| formula | space group | case | method | remark | result |
|---|---|---|---|---|---|
| ordered Mg₀.₅Zn₀.₅S | Pna2₁, No. 33 | temperature: 300, mass of: Zn, mass: 24.3 | Boltzmann equation in the hybrid HSE06, with Zn's mass set to 24.3 | - | direction-averaged lattice thermal conductivity κ_lat at 300 K from the HSE06 phonon BTE with one element's atomic mass altered 26.76 W m⁻¹ K⁻¹; lattice thermal conductivity along the most conductive direction at 300 K from the Boltzmann transport equation (HSE06, atomic mass of one element changed) 27.19 W m⁻¹ K⁻¹; phonon thermal conductivity κph in the lowest-κ direction at 300 K, from the Boltzmann equation with the HSE06 hybrid functional and a modified mass for one element 26.08 W m⁻¹ K⁻¹; lattice thermal conductivity anisotropy ratio κ_max/κ_min at 300 K (BTE, HSE06, one element's mass changed) 1.04; directionally averaged lattice thermal conductivity of the isotopically pure crystal at 300 K from the Boltzmann transport equation using HSE06, with an altered atomic mass for one element 28.07 W m⁻¹ K⁻¹; HSE06-BTE average phonon linewidth normalized by frequency at 300 K with mass substitution on one element 0.69 % |
| Mn(SeO₃)₂ (manganese(IV) selenite) | P2₁/c, No. 14 | temperature: 300, grain: 50, mass of: O, mass: 32.0 | Boltzmann equation in the hybrid HSE06, with O's mass set to 32 | without scattering by spins | direction-averaged lattice thermal conductivity κ_lat at 300 K from the HSE06 phonon BTE with one element's atomic mass altered 8.12 W m⁻¹ K⁻¹; lattice thermal conductivity along the most conductive direction at 300 K from the Boltzmann transport equation (HSE06, atomic mass of one element changed) 11.31 W m⁻¹ K⁻¹; phonon thermal conductivity κph in the lowest-κ direction at 300 K, from the Boltzmann equation with the HSE06 hybrid functional and a modified mass for one element 5.11 W m⁻¹ K⁻¹; lattice thermal conductivity anisotropy ratio κ_max/κ_min at 300 K (BTE, HSE06, one element's mass changed) 2.21; directionally averaged lattice thermal conductivity of the isotopically pure crystal at 300 K from the Boltzmann transport equation using HSE06, with an altered atomic mass for one element 8.18 W m⁻¹ K⁻¹; lattice thermal conductivity along the a axis at 300 K from the Boltzmann transport equation using HSE06, with the mass of one element altered 11.30 W m⁻¹ K⁻¹ |
| LiNbO3-type zinc tin trioxide | R3c, No. 161 | temperature: 300, mass of: O, mass: 4.0 | Boltzmann equation in the hybrid HSE06, with O's mass set to 4 | - | direction-averaged lattice thermal conductivity κ_lat at 300 K from the HSE06 phonon BTE with one element's atomic mass altered 13.29 W m⁻¹ K⁻¹; lattice thermal conductivity along the most conductive direction at 300 K from the Boltzmann transport equation (HSE06, atomic mass of one element changed) 14.24 W m⁻¹ K⁻¹; phonon thermal conductivity κph in the lowest-κ direction at 300 K, from the Boltzmann equation with the HSE06 hybrid functional and a modified mass for one element 12.81 W m⁻¹ K⁻¹; lattice thermal conductivity anisotropy ratio κ_max/κ_min at 300 K (BTE, HSE06, one element's mass changed) 1.11; directionally averaged lattice thermal conductivity of the isotopically pure crystal at 300 K from the Boltzmann transport equation using HSE06, with an altered atomic mass for one element 13.72 W m⁻¹ K⁻¹; HSE06-BTE average phonon linewidth normalized by frequency at 300 K with mass substitution on one element 1.70 % |
| CuZn₂InSe₄ | I-42m, No. 121 | temperature: 300, mass of: Se, mass: 32.1 | Boltzmann equation in the hybrid HSE06, with Se's mass set to 32.1 | - | direction-averaged lattice thermal conductivity κ_lat at 300 K from the HSE06 phonon BTE with one element's atomic mass altered 12.54 W m⁻¹ K⁻¹; lattice thermal conductivity along the most conductive direction at 300 K from the Boltzmann transport equation (HSE06, atomic mass of one element changed) 12.55 W m⁻¹ K⁻¹; phonon thermal conductivity κph in the lowest-κ direction at 300 K, from the Boltzmann equation with the HSE06 hybrid functional and a modified mass for one element 12.52 W m⁻¹ K⁻¹; lattice thermal conductivity anisotropy ratio κ_max/κ_min at 300 K (BTE, HSE06, one element's mass changed) 1.00; directionally averaged lattice thermal conductivity of the isotopically pure crystal at 300 K from the Boltzmann transport equation using HSE06, with an altered atomic mass for one element 12.75 W m⁻¹ K⁻¹; HSE06-BTE average phonon linewidth normalized by frequency at 300 K with mass substitution on one element 1.31 % |
| ordered Mg₀.₅Cd₀.₅GeP₂ | I-4, No. 82 | temperature: 300, grain: 20, mass of: Cd, mass: 24.3 | Boltzmann equation in the hybrid HSE06, with Cd's mass set to 24.3 | - | direction-averaged lattice thermal conductivity κ_lat at 300 K from the HSE06 phonon BTE with one element's atomic mass altered 24.26 W m⁻¹ K⁻¹; lattice thermal conductivity along the most conductive direction at 300 K from the Boltzmann transport equation (HSE06, atomic mass of one element changed) 26.53 W m⁻¹ K⁻¹; phonon thermal conductivity κph in the lowest-κ direction at 300 K, from the Boltzmann equation with the HSE06 hybrid functional and a modified mass for one element 23.12 W m⁻¹ K⁻¹; lattice thermal conductivity anisotropy ratio κ_max/κ_min at 300 K (BTE, HSE06, one element's mass changed) 1.15; directionally averaged lattice thermal conductivity of the isotopically pure crystal at 300 K from the Boltzmann transport equation using HSE06, with an altered atomic mass for one element 25.45 W m⁻¹ K⁻¹; HSE06-BTE average phonon linewidth normalized by frequency at 300 K with mass substitution on one element 0.80 % |
| BaY₂NiO₅ | Immm, No. 71 | temperature: 300, mass of: Ba, mass: 226.0 | Boltzmann equation in the hybrid HSE06, with Ba's mass set to 226 | without scattering by spins | direction-averaged lattice thermal conductivity κ_lat at 300 K from the HSE06 phonon BTE with one element's atomic mass altered 2.68 W m⁻¹ K⁻¹; lattice thermal conductivity along the most conductive direction at 300 K from the Boltzmann transport equation (HSE06, atomic mass of one element changed) 3.33 W m⁻¹ K⁻¹; phonon thermal conductivity κph in the lowest-κ direction at 300 K, from the Boltzmann equation with the HSE06 hybrid functional and a modified mass for one element 2.14 W m⁻¹ K⁻¹; lattice thermal conductivity anisotropy ratio κ_max/κ_min at 300 K (BTE, HSE06, one element's mass changed) 1.56; directionally averaged lattice thermal conductivity of the isotopically pure crystal at 300 K from the Boltzmann transport equation using HSE06, with an altered atomic mass for one element 2.69 W m⁻¹ K⁻¹; lattice thermal conductivity along the a axis at 300 K from the Boltzmann transport equation using HSE06, with the mass of one element altered 3.33 W m⁻¹ K⁻¹ |
| grattarolaite (Fe₃O₃(PO₄)) | - | temperature: 300, mass of: O, mass: 4.0 | Boltzmann equation in the hybrid HSE06, with O's mass set to 4 | without scattering by spins | direction-averaged lattice thermal conductivity κ_lat at 300 K from the HSE06 phonon BTE with one element's atomic mass altered 9.70 W m⁻¹ K⁻¹; lattice thermal conductivity along the most conductive direction at 300 K from the Boltzmann transport equation (HSE06, atomic mass of one element changed) 9.79 W m⁻¹ K⁻¹; phonon thermal conductivity κph in the lowest-κ direction at 300 K, from the Boltzmann equation with the HSE06 hybrid functional and a modified mass for one element 9.51 W m⁻¹ K⁻¹; lattice thermal conductivity anisotropy ratio κ_max/κ_min at 300 K (BTE, HSE06, one element's mass changed) 1.03; directionally averaged lattice thermal conductivity of the isotopically pure crystal at 300 K from the Boltzmann transport equation using HSE06, with an altered atomic mass for one element 9.73 W m⁻¹ K⁻¹; lattice thermal conductivity along the a axis at 300 K from the Boltzmann transport equation using HSE06, with the mass of one element altered 9.79 W m⁻¹ K⁻¹ |
| Zn₂PbSiP₄ | I-4, No. 82 | temperature: 300, mass of: Pb, mass: 118.7 | Boltzmann equation in the hybrid HSE06, with Pb's mass set to 118.7 | - | direction-averaged lattice thermal conductivity κ_lat at 300 K from the HSE06 phonon BTE with one element's atomic mass altered 22.30 W m⁻¹ K⁻¹; lattice thermal conductivity along the most conductive direction at 300 K from the Boltzmann transport equation (HSE06, atomic mass of one element changed) 23.08 W m⁻¹ K⁻¹; phonon thermal conductivity κph in the lowest-κ direction at 300 K, from the Boltzmann equation with the HSE06 hybrid functional and a modified mass for one element 20.74 W m⁻¹ K⁻¹; lattice thermal conductivity anisotropy ratio κ_max/κ_min at 300 K (BTE, HSE06, one element's mass changed) 1.11; directionally averaged lattice thermal conductivity of the isotopically pure crystal at 300 K from the Boltzmann transport equation using HSE06, with an altered atomic mass for one element 22.88 W m⁻¹ K⁻¹; HSE06-BTE average phonon linewidth normalized by frequency at 300 K with mass substitution on one element 0.86 % |
| CaHgO₂ | R-3m, No. 166 | temperature: 300, mass of: Ca, mass: 175.0 | Boltzmann equation in the hybrid HSE06, with Ca's mass set to 175 | - | direction-averaged lattice thermal conductivity κ_lat at 300 K from the HSE06 phonon BTE with one element's atomic mass altered 14.72 W m⁻¹ K⁻¹; lattice thermal conductivity along the most conductive direction at 300 K from the Boltzmann transport equation (HSE06, atomic mass of one element changed) 22.62 W m⁻¹ K⁻¹; phonon thermal conductivity κph in the lowest-κ direction at 300 K, from the Boltzmann equation with the HSE06 hybrid functional and a modified mass for one element 10.77 W m⁻¹ K⁻¹; lattice thermal conductivity anisotropy ratio κ_max/κ_min at 300 K (BTE, HSE06, one element's mass changed) 2.10; directionally averaged lattice thermal conductivity of the isotopically pure crystal at 300 K from the Boltzmann transport equation using HSE06, with an altered atomic mass for one element 15.23 W m⁻¹ K⁻¹; HSE06-BTE average phonon linewidth normalized by frequency at 300 K with mass substitution on one element 1.89 % |
| TiGeO₄ | Cmmm, No. 65 | temperature: 300, mass of: Ge, mass: 300.0 | Boltzmann equation in the hybrid HSE06, with Ge's mass set to 300 | - | direction-averaged lattice thermal conductivity κ_lat at 300 K from the HSE06 phonon BTE with one element's atomic mass altered 18.59 W m⁻¹ K⁻¹; lattice thermal conductivity along the most conductive direction at 300 K from the Boltzmann transport equation (HSE06, atomic mass of one element changed) 25.69 W m⁻¹ K⁻¹; phonon thermal conductivity κph in the lowest-κ direction at 300 K, from the Boltzmann equation with the HSE06 hybrid functional and a modified mass for one element 14.23 W m⁻¹ K⁻¹; lattice thermal conductivity anisotropy ratio κ_max/κ_min at 300 K (BTE, HSE06, one element's mass changed) 1.81; directionally averaged lattice thermal conductivity of the isotopically pure crystal at 300 K from the Boltzmann transport equation using HSE06, with an altered atomic mass for one element 19.63 W m⁻¹ K⁻¹; HSE06-BTE average phonon linewidth normalized by frequency at 300 K with mass substitution on one element 2.12 % |
| Zn₄OS₃ | P-43m, No. 215 | temperature: 300, mass of: O, mass: 32.1 | Boltzmann equation in the hybrid HSE06, with O's mass set to 32.1 | - | direction-averaged lattice thermal conductivity κ_lat at 300 K from the HSE06 phonon BTE with one element's atomic mass altered 16.52 W m⁻¹ K⁻¹; lattice thermal conductivity along the most conductive direction at 300 K from the Boltzmann transport equation (HSE06, atomic mass of one element changed) 16.52 W m⁻¹ K⁻¹; phonon thermal conductivity κph in the lowest-κ direction at 300 K, from the Boltzmann equation with the HSE06 hybrid functional and a modified mass for one element 16.52 W m⁻¹ K⁻¹; lattice thermal conductivity anisotropy ratio κ_max/κ_min at 300 K (BTE, HSE06, one element's mass changed) 1.00; directionally averaged lattice thermal conductivity of the isotopically pure crystal at 300 K from the Boltzmann transport equation using HSE06, with an altered atomic mass for one element 16.95 W m⁻¹ K⁻¹; HSE06-BTE average phonon linewidth normalized by frequency at 300 K with mass substitution on one element 2.25 % |
| MgZn₂Te₃ | Cc, No. 9 | temperature: 300, mass of: Mg, mass: 65.4 | Boltzmann equation in the hybrid HSE06, with Mg's mass set to 65.4 | - | direction-averaged lattice thermal conductivity κ_lat at 300 K from the HSE06 phonon BTE with one element's atomic mass altered 10.83 W m⁻¹ K⁻¹; lattice thermal conductivity along the most conductive direction at 300 K from the Boltzmann transport equation (HSE06, atomic mass of one element changed) 11.49 W m⁻¹ K⁻¹; phonon thermal conductivity κph in the lowest-κ direction at 300 K, from the Boltzmann equation with the HSE06 hybrid functional and a modified mass for one element 10.41 W m⁻¹ K⁻¹; lattice thermal conductivity anisotropy ratio κ_max/κ_min at 300 K (BTE, HSE06, one element's mass changed) 1.10; directionally averaged lattice thermal conductivity of the isotopically pure crystal at 300 K from the Boltzmann transport equation using HSE06, with an altered atomic mass for one element 11.09 W m⁻¹ K⁻¹; HSE06-BTE average phonon linewidth normalized by frequency at 300 K with mass substitution on one element 1.05 % |
| scheelite-type barium molybdate(VI) | - | temperature: 300, mass of: Ba, mass: 207.2 | Boltzmann equation in the hybrid HSE06, with Ba's mass set to 207.2 | - | direction-averaged lattice thermal conductivity κ_lat at 300 K from the HSE06 phonon BTE with one element's atomic mass altered 1.94 W m⁻¹ K⁻¹; lattice thermal conductivity along the most conductive direction at 300 K from the Boltzmann transport equation (HSE06, atomic mass of one element changed) 2.05 W m⁻¹ K⁻¹; phonon thermal conductivity κph in the lowest-κ direction at 300 K, from the Boltzmann equation with the HSE06 hybrid functional and a modified mass for one element 1.73 W m⁻¹ K⁻¹; lattice thermal conductivity anisotropy ratio κ_max/κ_min at 300 K (BTE, HSE06, one element's mass changed) 1.18; directionally averaged lattice thermal conductivity of the isotopically pure crystal at 300 K from the Boltzmann transport equation using HSE06, with an altered atomic mass for one element 1.96 W m⁻¹ K⁻¹; HSE06-BTE average phonon linewidth normalized by frequency at 300 K with mass substitution on one element 2.64 % |
| Ba₃Ta₄O₁₂ | Im-3m, No. 229 | temperature: 300, mass of: Ta, mass: 92.9 | Boltzmann equation in the hybrid HSE06, with Ta's mass set to 92.9 | without scattering by electrons; metallic, and in good metals electrons carry most of the heat; the lattice part leaves out scattering by electrons, so may be too high | direction-averaged lattice thermal conductivity κ_lat at 300 K from the HSE06 phonon BTE with one element's atomic mass altered 11.71 W m⁻¹ K⁻¹; lattice thermal conductivity along the most conductive direction at 300 K from the Boltzmann transport equation (HSE06, atomic mass of one element changed) 11.71 W m⁻¹ K⁻¹; phonon thermal conductivity κph in the lowest-κ direction at 300 K, from the Boltzmann equation with the HSE06 hybrid functional and a modified mass for one element 11.71 W m⁻¹ K⁻¹; lattice thermal conductivity anisotropy ratio κ_max/κ_min at 300 K (BTE, HSE06, one element's mass changed) 1.00; directionally averaged lattice thermal conductivity of the isotopically pure crystal at 300 K from the Boltzmann transport equation using HSE06, with an altered atomic mass for one element 11.75 W m⁻¹ K⁻¹; lattice thermal conductivity along the a axis at 300 K from the Boltzmann transport equation using HSE06, with the mass of one element altered 11.71 W m⁻¹ K⁻¹ |
| Fe2GeO4 | Fd-3m | temperature: 300, mass of: O, mass: 4.0 | Boltzmann equation in the hybrid HSE06, with O's mass set to 4 | without scattering by spins, k-mesh untested | direction-averaged lattice thermal conductivity κ_lat at 300 K from the HSE06 phonon BTE with one element's atomic mass altered 19.06 W m⁻¹ K⁻¹; lattice thermal conductivity along the most conductive direction at 300 K from the Boltzmann transport equation (HSE06, atomic mass of one element changed) 19.78 W m⁻¹ K⁻¹; phonon thermal conductivity κph in the lowest-κ direction at 300 K, from the Boltzmann equation with the HSE06 hybrid functional and a modified mass for one element 17.63 W m⁻¹ K⁻¹; lattice thermal conductivity anisotropy ratio κ_max/κ_min at 300 K (BTE, HSE06, one element's mass changed) 1.12; directionally averaged lattice thermal conductivity of the isotopically pure crystal at 300 K from the Boltzmann transport equation using HSE06, with an altered atomic mass for one element 19.60 W m⁻¹ K⁻¹; lattice thermal conductivity along the a axis at 300 K from the Boltzmann transport equation using HSE06, with the mass of one element altered 19.78 W m⁻¹ K⁻¹ |
| Ca₃AlN₃ | P2₁/c, No. 14 | temperature: 300, mass of: Al, mass: 181.0 | Boltzmann equation in the hybrid HSE06, with Al's mass set to 181 | - | direction-averaged lattice thermal conductivity κ_lat at 300 K from the HSE06 phonon BTE with one element's atomic mass altered 3.34 W m⁻¹ K⁻¹; lattice thermal conductivity along the most conductive direction at 300 K from the Boltzmann transport equation (HSE06, atomic mass of one element changed) 3.47 W m⁻¹ K⁻¹; phonon thermal conductivity κph in the lowest-κ direction at 300 K, from the Boltzmann equation with the HSE06 hybrid functional and a modified mass for one element 3.27 W m⁻¹ K⁻¹; lattice thermal conductivity anisotropy ratio κ_max/κ_min at 300 K (BTE, HSE06, one element's mass changed) 1.06; directionally averaged lattice thermal conductivity of the isotopically pure crystal at 300 K from the Boltzmann transport equation using HSE06, with an altered atomic mass for one element 3.35 W m⁻¹ K⁻¹; HSE06-BTE average phonon linewidth normalized by frequency at 300 K with mass substitution on one element 2.56 % |
| Mg4HgS5 | R3m | temperature: 300, grain: 20, mass of: S, mass: 79.0 | Boltzmann equation in the hybrid HSE06, with S's mass set to 79 | - | direction-averaged lattice thermal conductivity κ_lat at 300 K from the HSE06 phonon BTE with one element's atomic mass altered 6.03 W m⁻¹ K⁻¹; lattice thermal conductivity along the most conductive direction at 300 K from the Boltzmann transport equation (HSE06, atomic mass of one element changed) 8.16 W m⁻¹ K⁻¹; phonon thermal conductivity κph in the lowest-κ direction at 300 K, from the Boltzmann equation with the HSE06 hybrid functional and a modified mass for one element 1.78 W m⁻¹ K⁻¹; lattice thermal conductivity anisotropy ratio κ_max/κ_min at 300 K (BTE, HSE06, one element's mass changed) 4.58; directionally averaged lattice thermal conductivity of the isotopically pure crystal at 300 K from the Boltzmann transport equation using HSE06, with an altered atomic mass for one element 6.18 W m⁻¹ K⁻¹; HSE06-BTE average phonon linewidth normalized by frequency at 300 K with mass substitution on one element 1.84 % |
| SrZn₇O₈ | P3m1, No. 156 | temperature: 300, mass of: Sr, mass: 24.3 | Boltzmann equation in the hybrid HSE06, with Sr's mass set to 24.3 | - | direction-averaged lattice thermal conductivity κ_lat at 300 K from the HSE06 phonon BTE with one element's atomic mass altered 11.37 W m⁻¹ K⁻¹; lattice thermal conductivity along the most conductive direction at 300 K from the Boltzmann transport equation (HSE06, atomic mass of one element changed) 11.62 W m⁻¹ K⁻¹; phonon thermal conductivity κph in the lowest-κ direction at 300 K, from the Boltzmann equation with the HSE06 hybrid functional and a modified mass for one element 10.86 W m⁻¹ K⁻¹; lattice thermal conductivity anisotropy ratio κ_max/κ_min at 300 K (BTE, HSE06, one element's mass changed) 1.07; directionally averaged lattice thermal conductivity of the isotopically pure crystal at 300 K from the Boltzmann transport equation using HSE06, with an altered atomic mass for one element 11.80 W m⁻¹ K⁻¹; HSE06-BTE average phonon linewidth normalized by frequency at 300 K with mass substitution on one element 1.70 % |
| MgNi₄O₈ | R-3m, No. 166 | temperature: 300, mass of: Mg, mass: 137.0 | Boltzmann equation in the hybrid HSE06, with Mg's mass set to 137 | without scattering by spins | direction-averaged lattice thermal conductivity κ_lat at 300 K from the HSE06 phonon BTE with one element's atomic mass altered 18.87 W m⁻¹ K⁻¹; lattice thermal conductivity along the most conductive direction at 300 K from the Boltzmann transport equation (HSE06, atomic mass of one element changed) 24.64 W m⁻¹ K⁻¹; phonon thermal conductivity κph in the lowest-κ direction at 300 K, from the Boltzmann equation with the HSE06 hybrid functional and a modified mass for one element 7.33 W m⁻¹ K⁻¹; lattice thermal conductivity anisotropy ratio κ_max/κ_min at 300 K (BTE, HSE06, one element's mass changed) 3.36; directionally averaged lattice thermal conductivity of the isotopically pure crystal at 300 K from the Boltzmann transport equation using HSE06, with an altered atomic mass for one element 20.00 W m⁻¹ K⁻¹; lattice thermal conductivity along the a axis at 300 K from the Boltzmann transport equation using HSE06, with the mass of one element altered 24.64 W m⁻¹ K⁻¹ |
| Cs₂Mg₃Te₄ | Ibam, No. 72 | temperature: 300, mass of: Mg, mass: 72.0 | Boltzmann equation in the hybrid HSE06, with Mg's mass set to 72 | - | direction-averaged lattice thermal conductivity κ_lat at 300 K from the HSE06 phonon BTE with one element's atomic mass altered 0.50 W m⁻¹ K⁻¹; lattice thermal conductivity along the most conductive direction at 300 K from the Boltzmann transport equation (HSE06, atomic mass of one element changed) 0.64 W m⁻¹ K⁻¹; phonon thermal conductivity κph in the lowest-κ direction at 300 K, from the Boltzmann equation with the HSE06 hybrid functional and a modified mass for one element 0.33 W m⁻¹ K⁻¹; lattice thermal conductivity anisotropy ratio κ_max/κ_min at 300 K (BTE, HSE06, one element's mass changed) 1.96; directionally averaged lattice thermal conductivity of the isotopically pure crystal at 300 K from the Boltzmann transport equation using HSE06, with an altered atomic mass for one element 0.51 W m⁻¹ K⁻¹; HSE06-BTE average phonon linewidth normalized by frequency at 300 K with mass substitution on one element 2.78 % |
| La2InTe | Cmcm | temperature: 300, mass of: La, mass: 40.0 | Boltzmann equation in the hybrid HSE06, with La's mass set to 40 | without scattering by electrons; metallic, and in good metals electrons carry most of the heat; the lattice part leaves out scattering by electrons, so may be too high | direction-averaged lattice thermal conductivity κ_lat at 300 K from the HSE06 phonon BTE with one element's atomic mass altered 9.97 W m⁻¹ K⁻¹; lattice thermal conductivity along the most conductive direction at 300 K from the Boltzmann transport equation (HSE06, atomic mass of one element changed) 12.65 W m⁻¹ K⁻¹; phonon thermal conductivity κph in the lowest-κ direction at 300 K, from the Boltzmann equation with the HSE06 hybrid functional and a modified mass for one element 4.67 W m⁻¹ K⁻¹; lattice thermal conductivity anisotropy ratio κ_max/κ_min at 300 K (BTE, HSE06, one element's mass changed) 2.71; directionally averaged lattice thermal conductivity of the isotopically pure crystal at 300 K from the Boltzmann transport equation using HSE06, with an altered atomic mass for one element 10.26 W m⁻¹ K⁻¹; lattice thermal conductivity along the a axis at 300 K from the Boltzmann transport equation using HSE06, with the mass of one element altered 12.58 W m⁻¹ K⁻¹ |
| Hf₂O(AsO₄)₂ | C2/m, No. 12 | temperature: 300, mass of: Hf, mass: 47.9 | Boltzmann equation in the hybrid HSE06, with Hf's mass set to 47.9 | - | direction-averaged lattice thermal conductivity κ_lat at 300 K from the HSE06 phonon BTE with one element's atomic mass altered 5.51 W m⁻¹ K⁻¹; lattice thermal conductivity along the most conductive direction at 300 K from the Boltzmann transport equation (HSE06, atomic mass of one element changed) 7.92 W m⁻¹ K⁻¹; phonon thermal conductivity κph in the lowest-κ direction at 300 K, from the Boltzmann equation with the HSE06 hybrid functional and a modified mass for one element 3.79 W m⁻¹ K⁻¹; lattice thermal conductivity anisotropy ratio κ_max/κ_min at 300 K (BTE, HSE06, one element's mass changed) 2.09; directionally averaged lattice thermal conductivity of the isotopically pure crystal at 300 K from the Boltzmann transport equation using HSE06, with an altered atomic mass for one element 5.51 W m⁻¹ K⁻¹; HSE06-BTE average phonon linewidth normalized by frequency at 300 K with mass substitution on one element 2.19 % |
| orthorhombic zinc germanium dinitride | - | temperature: 300, mass of: Zn, mass: 24.3 | Boltzmann equation in the hybrid HSE06, with Zn's mass set to 24.3 | - | direction-averaged lattice thermal conductivity κ_lat at 300 K from the HSE06 phonon BTE with one element's atomic mass altered 81.05 W m⁻¹ K⁻¹; lattice thermal conductivity along the most conductive direction at 300 K from the Boltzmann transport equation (HSE06, atomic mass of one element changed) 82.59 W m⁻¹ K⁻¹; phonon thermal conductivity κph in the lowest-κ direction at 300 K, from the Boltzmann equation with the HSE06 hybrid functional and a modified mass for one element 79.51 W m⁻¹ K⁻¹; lattice thermal conductivity anisotropy ratio κ_max/κ_min at 300 K (BTE, HSE06, one element's mass changed) 1.04; directionally averaged lattice thermal conductivity of the isotopically pure crystal at 300 K from the Boltzmann transport equation using HSE06, with an altered atomic mass for one element 87.89 W m⁻¹ K⁻¹; HSE06-BTE average phonon linewidth normalized by frequency at 300 K with mass substitution on one element 0.52 % |
| GaAl₂P₃ | Imm2, No. 44 | temperature: 300, grain: 20, mass of: Ga, mass: 114.8 | Boltzmann equation in the hybrid HSE06, with Ga's mass set to 114.8 | - | direction-averaged lattice thermal conductivity κ_lat at 300 K from the HSE06 phonon BTE with one element's atomic mass altered 41.01 W m⁻¹ K⁻¹; lattice thermal conductivity along the most conductive direction at 300 K from the Boltzmann transport equation (HSE06, atomic mass of one element changed) 50.32 W m⁻¹ K⁻¹; phonon thermal conductivity κph in the lowest-κ direction at 300 K, from the Boltzmann equation with the HSE06 hybrid functional and a modified mass for one element 36.08 W m⁻¹ K⁻¹; lattice thermal conductivity anisotropy ratio κ_max/κ_min at 300 K (BTE, HSE06, one element's mass changed) 1.39; directionally averaged lattice thermal conductivity of the isotopically pure crystal at 300 K from the Boltzmann transport equation using HSE06, with an altered atomic mass for one element 42.19 W m⁻¹ K⁻¹; HSE06-BTE average phonon linewidth normalized by frequency at 300 K with mass substitution on one element 0.46 % |